First-principles data

transition-state theory on ωB97M-V//r2SCAN+rVV10 with a CCSD(T) cluster correction predicts that the ligand transfer F* + AlH(CH3)2 → H* + AlF(CH3)2, which hands H to a top Si atom (originally bonded to 3 O and 1 F) on (101) surface of α-cristobalite SiO2 with 4.9 F/nm² (A = 1.63 nm² per surface cell) (remark: r2SCAN+rVV10 missed its lab check on barriers; a higher saddle may lie on the way) has a log10 of the pseudo-first-order rate constant in s⁻¹ per free site, from the gas at 1 Torr and 150 °C of 2.8, a log10 of the pseudo-first-order rate constant in s⁻¹ per free site, from the gas at 1 Torr and 250 °C of 2.5, a log10 of the pseudo-first-order rate constant in s⁻¹ per free site, from the gas at 1 Torr and 350 °C of 2.3, a log10 of the unimolecular rate constant in s⁻¹ at 150 °C, adsorbed state to transition state of 9.0, a log10 of the unimolecular rate constant in s⁻¹ at 250 °C, adsorbed state to transition state of 9.6 and a log10 of the unimolecular rate constant in s⁻¹ at 350 °C, adsorbed state to transition state of 10.0. transition-state theory on HSE06-D3(BJ)//r2SCAN+rVV10 gives the reaction NH3 → NH2* + H* (dissociative adsorption) on adsorbate-free Ge(100) reconstructed p(2×2) with buckled dimers (lateral cell area of 1.28 nm²) (remark: r2SCAN+rVV10 missed its lab check on barriers) a lg(r/s⁻¹) per free surface site, gas → TS, 1 Torr, 300 °C of 0.3, a lg(r/s⁻¹) per free surface site, gas → TS, 1 Torr, 400 °C of 0.6, a log10 of the rate coefficient in s⁻¹ for crossing the barrier out of the adsorbed state at 100 °C of -4.6, a log10 of the rate coefficient in s⁻¹ for crossing the barrier out of the adsorbed state at 200 °C of -1.1, a log10 of the rate coefficient in s⁻¹ for crossing the barrier out of the adsorbed state at 300 °C of 1.2 and a log10 of the rate coefficient in s⁻¹ for crossing the barrier out of the adsorbed state at 400 °C of 2.8. transition-state theory on HSE06-D3(BJ)//r2SCAN+rVV10 predicts that the reaction Si3H8(g) → Si3H7* + H* (dissociative adsorption; Si3H7 goes to the Si rest atom and H to the Si adatom) at an adatom and the nearest rest atom (bare Si and bare Si) on clean Si(111)-2×2 with adatoms (1.54 nm² cell) (remark: r2SCAN+rVV10 missed its lab check on barriers; a lower path may exist) has a lg(r/s⁻¹) per free surface site, gas → TS, 1 Torr, 400 °C of 1.3, a lg(r/s⁻¹) per free surface site, gas → TS, 1 Torr, 600 °C of 1.2, a lg(r/s⁻¹) per free surface site, gas → TS, 1 Torr, 800 °C of 1.2, a lg(r/s⁻¹) per free surface site, gas → TS, 1 Torr, 1000 °C of 1.2, a log10 of the rate coefficient in s⁻¹ for crossing the barrier out of the adsorbed state at 400 °C of 7.5 and a log10 of the rate coefficient in s⁻¹ for crossing the barrier out of the adsorbed state at 600 °C of 8.5. transition-state theory on HSE06-D3(BJ)//r2SCAN+rVV10 gives the etch step CH2F2(g) → CH2F (on 1 O and 1 Y) + F (on 3 Y) (CH2F2 breaking its C-F bond) on bare (111)-oriented bixbyite Y2O3 surface (1.94 nm² slab model) (remark: not checked against measurements) a common logarithm of the rate in s⁻¹ per empty site for crossing the barrier from the gas at 1 Torr and 250 °C of -7.8, a common logarithm of the rate in s⁻¹ per empty site for crossing the barrier from the gas at 1 Torr and 600 °C of -3.5, a common logarithm of the rate coefficient in s⁻¹ for crossing the barrier from the adsorbed state at 25 °C of -16.6, a common logarithm of the rate coefficient in s⁻¹ for crossing the barrier from the adsorbed state at 250 °C of -3.8 and a common logarithm of the rate coefficient in s⁻¹ for crossing the barrier from the adsorbed state at 600 °C of 3.1.